Compound & Space group & Case & Functional & Remark & Result & experiment \\
\hline
LiScAuAl & F-43m & - & r²SCAN & - & cell parameter a 6.401 Å; mass density 6.986 g/cm^3; average nearest-neighbor distance ⟨d$_{NN}$⟩ 2.772 Å; shortest interatomic distance d$_{min}$ 2.772 Å & - \\
LaYRu$_{2}$Si$_{2}$ & P4mm & point defect Sr$_{La}$, dopant: Sr, 12.5% & r²SCAN & - & cell parameter a 4.230 Å; length of lattice vector c 6.883 Å; average distance from the impurity site to the 10 nearest atoms 3.265 Å; relative change in volume per atom 0.361 % & - \\
Cs$_{5}$CuBi$_{2}$ & R-3m & - & HSE & - & cell parameter a 6.597 Å; length of lattice vector c 30.40 Å; mass density 4.983 g/cm^3; average nearest-neighbor distance ⟨d$_{NN}$⟩ 3.442 Å; shortest interatomic distance d$_{min}$ 2.596 Å & - \\
La2Rh2Au & Cmmm & - & r²SCAN & - & cell parameter a 3.981 Å; b-axis length 14.96 Å; length of lattice vector c 3.895 Å & - \\
Ta$_{2}$WMo & F-43m & - & r²SCAN & - & cell parameter a 6.438 Å & - \\
quartz (silica) & P3$_{2}$21 & - & r²SCAN & - & cell parameter a 4.925 Å; length of lattice vector c 5.423 Å; mass density 2.627 g/cm^3; average nearest-neighbor distance ⟨d$_{NN}$⟩ 1.612 Å; average distance from Si to its 4 nearest neighbors 1.615 Å & a = 4.913, c = 5.405 Å (quartz, 298 K), density = 2.648 g/cm³ (α-quartz) \\
Pd$_{8}$CrCu$_{23}$ & P4/mmm & - & r²SCAN & - & cell parameter a 7.369 Å; length of lattice vector c 7.355 Å & - \\
epsilon-indium monoselenide & - & point defect P$_{Se}$ (site 1 of 2), site fraction 1/16 & r2SCAN+D3(BJ) & - & cell parameter a 4.042 Å; length of lattice vector c 16.50 Å; average distance from the impurity site to the 3 nearest atoms 2.505 Å; relative change in volume per atom -1.327 % & - \\
Heusler Co$_{2}$MnGa & - & - & GGA-PBEsol & - & cell parameter a 5.656 Å; mass density 8.905 g/cm^3; average nearest-neighbor distance ⟨d$_{NN}$⟩ 2.449 Å; shortest interatomic distance d$_{min}$ 2.449 Å & a = 5.77 Å (L21, 298 K) \\
BeZnTe$_{2}$ & Cm & - & GGA-PBEsol & - & cell parameter a 7.152 Å; b-axis length 4.134 Å; length of lattice vector c 7.172 Å; mass density 5.472 g/cm^3; average nearest-neighbor distance ⟨d$_{NN}$⟩ 2.482 Å; average distance from Te to its 4 nearest neighbors 2.534 Å & - \\
Rh$_{4}$Pt$_{5}$Zn & P4/mmm & - & r²SCAN & - & cell parameter a 2.748 Å; length of lattice vector c 19.13 Å; mass density 16.70 g/cm^3; average nearest-neighbor distance ⟨d$_{NN}$⟩ 2.711 Å; shortest interatomic distance d$_{min}$ 2.679 Å & - \\
gallium selenide (GaSe) & Amm2 & - & r2SCAN+D3(BJ) & - & cell parameter a 16.05 Å; b-axis length 3.754 Å; length of lattice vector c 6.500 Å; mass density 5.042 g/cm^3; average nearest-neighbor distance ⟨d$_{NN}$⟩ 2.442 Å; average distance from Se to its 3 nearest neighbors 2.457 Å & GaSe (hexagonal): density = 5.03 g/cm³ (300 K) \\
Nb$_{3}$Si$_{2}$ & P4/mbm & - & r²SCAN & - & cell parameter a 6.724 Å; length of lattice vector c 3.506 Å; mass density 7.015 g/cm^3; average nearest-neighbor distance ⟨d$_{NN}$⟩ 2.536 Å; average distance from Nb to its 4 nearest neighbors 2.642 Å & - \\
La$_{5}$GaAl$_{2}$ & I4/mcm & point defect Sn$_{Al}$, site fraction 1/8 & r²SCAN & doubtful: the cells may differ in a second way, such as a distortion that only some of them made, so their differences needn't come from the stated change & cell parameter a 8.580 Å; length of lattice vector c 13.17 Å & - \\
silicon diselenide (SiSe$_{2}$) & P-4m2 & - & HSE06+D3 & - & cell parameter a 3.549 Å; length of lattice vector c 6.097 Å; mass density 4.022 g/cm^3; average nearest-neighbor distance ⟨d$_{NN}$⟩ 2.292 Å; mean interlayer distance 6.097 Å & SiSe2 (Ibam): density = 3.65 g/cm³ \\
YScGa & P4/nmm & - & r²SCAN & - & cell parameter a 4.274 Å; length of lattice vector c 7.906 Å; mass density 4.681 g/cm^3; average nearest-neighbor distance ⟨d$_{NN}$⟩ 2.984 Å; shortest interatomic distance d$_{min}$ 2.930 Å & - \\
Ni$_{5}$As & C2/m & point defect Zn$_{As}$, site fraction 1/6 & r²SCAN & - & cell parameter a 4.985 Å; b-axis length 6.968 Å; length of lattice vector c 7.557 Å; average distance from the impurity site to the 8 nearest atoms 2.501 Å; relative change in volume per atom -0.729 % & - \\
Ag$_{2}$Al$_{2}$SSe$_{3}$ & C2 & - & r²SCAN & - & cell parameter a 12.22 Å; b-axis length 5.982 Å; length of lattice vector c 5.873 Å & - \\
Ba$_{2}$SrSb$_{2}$ & P-3m1 & point defect Sn$_{Sb}$, site fraction 1/12 & r²SCAN & - & cell parameter a 5.824 Å; length of lattice vector c 7.341 Å; average distance from the impurity site to the 8 nearest atoms 3.586 Å; relative change in volume per atom 0.103 % & - \\
Ta$_{7}$VC$_{8}$ & P-1 & point defect B$_{C}$ (site 4 of 4), site fraction 1/16 & r²SCAN & - & cell parameter a 3.141 Å; b-axis length 5.441 Å; length of lattice vector c 10.39 Å; average distance from the impurity site to the 6 nearest atoms 2.226 Å; relative change in volume per atom 0.454 % & - \\
AgGaSSe & I2$_{1}$2$_{1}$2$_{1}$ & point defect Sb$_{Se}$, dopant: Sb, 25% & r²SCAN & - & cell parameter a 5.698 Å; b-axis length 6.015 Å; length of lattice vector c 11.04 Å; average distance from the impurity site to the 4 nearest atoms 2.651 Å; relative change in volume per atom 2.359 % & - \\
Co$_{5}$Ni$_{4}$ & I4/mmm & point defect Pd$_{Co}$ (next to 8 Co and 4 Ni), site fraction 1/15 & GGA-PBEsol & - & cell parameter a 7.386 Å; length of lattice vector c 3.485 Å; average distance from the impurity site to the 12 nearest atoms 2.507 Å; relative change in volume per atom 1.777 % & - \\
Ba$_{2}$ZnSe$_{3}$ & Pnma & - & HSE & - & cell parameter a 9.204 Å; b-axis length 4.423 Å; length of lattice vector c 17.74 Å & - \\
RbK2BiI6 & R3 & Pb substituting for Bi, 1 in 4 & HSE & - & cell parameter a 8.786 Å; length of lattice vector c 22.96 Å; average distance from the impurity site to the 6 nearest atoms 3.113 Å; relative change in volume per atom 0.096 % & - \\